At the DFT (r2SCAN) level, V2W (space group P-3m1) shows a reflectance (450 nm) of 55 %, a reflectance (550 nm) of 56 %, a reflectance (633 nm) of 56 % and a reflectance (650 nm) of 56 %.
According to r2SCAN+rVV10, AgPbBiSe3 (space group P2_1/m) has a mean Bader charge (Ag) of 0.21 e, a mean Bader charge (Pb) of 0.99 e, a mean Bader charge (Bi) of 1.14 e and a mean Bader charge (Se) of -0.78 e.